Within r2SCAN+SOC, a neutral Sc-site vacancy (site 3 of 3) in orthorhombic Sc5BiTe4 in Immm (30-atom supercell, referenced to the pure elements) (remark: doubtful: it includes the strain energy of another functional's geometry) is found to have a formation energy of -0.18 eV.
The (11-20) surface of MnFe2Co in P-6m2 (4.9 Å film) was studied in PBEsol, where its surface energy equals 3.36 J/m².
the tetragonal TiPtAu (110) surface in I4mm (11.8 Å thin film) was studied in rVV10, where its work function equals 5.00 eV.
the double perovskite Y2CoMnO6 (010) surface (5.6 Å thin film) was studied in r2SCAN, where its largest spin moment on one atom equals 3.203 μB.